| Formula | Space group | Case | Theory | Remark | Result |
|---|---|---|---|---|---|
| rhombohedral Ta-W-Mo-Co compound TaW2Mo3Co7 | R3m, No. 160 | - | PBEsol+DMFT | - | maximum long-time d-shell magnetic moment in the paramagnetic phase 0.491 μB; maximum short-time (τ = 0) d-shell moment 1.786 μB; mass enhancement factor 1.392 |
| monoclinic Co-Pd-Ni compound Co3PdNi4 | C2/m, No. 12 | at 2.5 GPa | PBEsol+DMFT | - | maximum long-time d-shell magnetic moment in the paramagnetic phase 1.248 μB; maximum short-time (τ = 0) d-shell moment 1.745 μB; mass enhancement factor 2.662 |
| Ca2NbO4 | I4/mmm | - | PBEsol+DMFT | - | maximum long-time d-shell magnetic moment in the paramagnetic phase 0.332 μB; maximum short-time (τ = 0) d-shell moment 1.489 μB; mass enhancement factor 1.336 |
| tetragonal Sm-Mn-Ga compound SmMn2Ga2 | I4/mmm, No. 139 | - | PBEsol+DMFT | not the ground state | maximum long-time d-shell magnetic moment in the paramagnetic phase 2.947 μB; maximum short-time (τ = 0) d-shell moment 3.273 μB |